ZrSn2O6 in P-31m, no. 162, Al(i) defect
functional: a hydrogen-like model (on r²SCAN's band mass)
remark: a hydrogen-like estimate
defect's donor level, below the conduction-band bottom: 0.02 eV

Nb5Ge3 in I4/mcm, no. 140, (102) surface plane
functional: r²SCAN
surface energy: 2.3 J/m2